Computed values

formula  symmetry  system  functional  volume per atom [Å3/atom]
CuGaC  F-43m  -  PBEsol  11.1
HfWCoSi2  I-4m2  +1.5% biaxial strain in the (001) plane  PET-OMat-S (machine-learned potential)  15.3
Cu₆SnSb  Pmm2, orthorhombic  uniaxial strain ∥ [001]: -1.5%  PBE+D3  14.0
HfWO₄  P4/mmm, tetragonal  +2% (110) biaxial strain  PBE  10.9